Calculated properties

r²SCAN predicts that Dy₃Ga₅O₁₂ garnet has an E(VB) − E(VB−1) of 0.00 eV. r²SCAN+rVV10 gives C₁₂H₁₆N₂O₄S (space group C2, #5) an E(VB) − E(VB−1) of 0.01 eV. r²SCAN predicts that Li₉CrN₅ (space group P1̄, #2) has an E(VB) − E(VB−1) of 0.04 eV. r²SCAN predicts that lead hexafluorosilicate (PbSiF₆) (space group R3̄m, #166) has an E(VB) − E(VB−1) of 0.37 eV.